We ran r2SCAN on Mo2HfMnZn2Ba6O18 (#71) and found that its volume is 13.3 Å³/atom. When CeTaC2 (cerium tantalum carbide) (#62) is calculated with r2SCAN, the density is 10.01 g/cc, the energy above the lowest-energy combination of other phases is 9 meV atom⁻¹, the cohesive energy E_c is 7.34 eV per atom and the density of states at the Fermi energy is 0.59 per eV per atom.